At the HSE06 hybrid DFT level, the Ga$_{\mathrm{Hf}}$ defect in hafnium zirconate (space group #7) (net spin 1 μB at charge 0 and 0 μB at charge -1) (remark: the same atoms are lower as another defect; from an extrapolated curve; such values missed their lab check) shows a relaxation energy in charge state 0, from the equilibrium geometry of charge state -1 of 1.17 eV and an electron–phonon coupling strength (Huang–Rhys factor) in charge state 0, from the geometry of charge state -1 of 35.